Calculated properties

[r²SCAN] Cu2Nd14P6S7 (#166): optical transmission window width above the lowest-energy plasmon = 0.00 eV, hyperbolic bandwidth = 0.00 eV, C* (CIE L*C*h) = 20, L* = 46, CIE a* = -6, b* (yellowness/blueness) = -19
[GGA-PBEsol] Hf2NH2 (#164): shear modulus of elasticity = 85 GPa, Young's modulus (Y) = 224 GPa
[r²SCAN] Al5Ru6Mo (#71): r2SCAN electron-phonon resistivity at 300 K in the lowest-resistivity direction, including any SOC correction = 11.87 μΩ·cm
[r²SCAN+rVV10] SnPbLi2Te3 (#166): shear modulus of elasticity = 23 GPa, Young's modulus (Y) = 58 GPa
[r²SCAN] Ba2TlO4 (#139) (remark: the magnetic order is undecided): site magnetic moment (max.) = 0.25 Bohr magnetons, magnetization = 0.07 T, abs((N_↑ − N_↓)/(N_↑ + N_↓)) at E_F = 34 %, energy advantage of parallel spin alignment over the best alternative arrangement = 0.3 meV per magnetic atom
[r²SCAN+U+rVV10] NiBaO2 (#63): calculated band gap = 1.64 eV
[r²SCAN] NiRaO3 (#194): volume = 13.2 Å³ per atom
[r²SCAN] RbBa2GaSe4 (Pnma): magnetic moment = 0.00 Bohr magnetons per atom
[perturbation theory (r²SCAN)] ZnInGaO4 (Imma), temperature: 300, bands: hse06, carriers: electrons, doping: 19: optical dielectric constant (AMSET input) = 4.1
[Meep, on r²SCAN+U with the gap of HSE06] Cu2BiO4 (#88), gap: HSE06, wavelength: 193, period: 100, width: 30, height: 200: wire-grid polarizer extinction ratio at 193 nm = 50.7 dB, 193 nm transmittance as a wire-grid polarizer = 18 %
[r²SCAN+rVV10] Sn3AsTe2 (#164): shear modulus of elasticity = 27 GPa, Young's modulus (Y) = 70 GPa
[r²SCAN] SnRu4Sc3 (#229): calculated band gap = 0.00 eV
[r²SCAN] Pd2NiTi (#63): calculated band gap = 0.00 eV
[Boltzmann equation in r²SCAN] CoBe3S4 (#121), temperature: 300: mean ratio of phonon line width to phonon frequency at 300 K (DFT-BTE, r2SCAN) = 0.38 %
[r²SCAN+U] RbVTeO6 (Ima2): magnetic moment = 0.00 Bohr magnetons per atom
[r²SCANh] CdAgSCl (#123): magnetic moment = 0.00 Bohr magnetons per atom